Computed values

crystal  space group  case  method  remark  substitution energy [eV]
TiNbAl2  P4/mmm  tantalum atom occupying a niobium lattice site, 1 out of 8  PET-MAD-S 1.6 (machine-learned potential)  -  0.22
Hf3Mn2Ir  P4/mmm  cobalt atom occupying a manganese lattice site, 1 out of 8  PET-OMat-S (machine-learned potential)  -  -0.52
Ti2ZnN  P63/mmc  V substituting for Ti, 1 in 16  SevenNet-0 (machine-learned potential)  -  1.05
CaMgAl  P-62m  indium atom occupying an aluminum lattice site (next to 6 Ca and 3 Mg), 1 out of 9  optB86b-vdW  doubtful: it includes the strain energy of another functional's geometry  -0.51